monoclinic MgNiP$_{2}$O$_{7}$ (space group P2$_{1}$, #4) / r2SCAN+U / bulk modulus: 68 GPa
hexagonal WRe$_{3}$Ru$_{2}$B$_{9}$ (space group P6$_{3}$mc, #186) / r2SCAN meta-GGA / bulk modulus: 339 GPa